First-principles data

crystal & symmetry & method & cell volume per atom [Å³/atom] \\
\hline
BaPtGe2Sb & I4mm & r²SCAN & 23.7 \\
MgOs$_{2}$Zr$_{3}$ & P4/mmm & r²SCAN & 18.7 \\
B$_{2}$Ru$_{5}$SnTa$_{2}$ & P4/mbm & GGA-PBE & 13.6 \\
BiMn$_{3}$Na$_{3}$P$_{2}$ & P4/nmm & r²SCAN+rVV10 & 20.8 \\
Sr2Cd3I10 & P-3m1 & HSE06+D3 & 37.4 \\
Cs2RbLaF6 & P21/c & GGA-PBE & 25.1 \\
C$_{6}$FRb & P3m1 & r²SCAN+rVV10 & 12.9 \\
K$_{2}$Mo$_{3}$S$_{13}$ & Cm & r²SCAN & 26.2 \\